Simulation summary

the monoclinic Ta7N9 (010) surface (C2/m) (slab: large) was studied in RPBE, where its ΔE_H (RPBE) equals -0.23 eV.
Within RPBE, the orthorhombic Hg7TiMg8 (100) surface (Pmm2) is found to have a ΔE_H (RPBE) of -0.06 eV.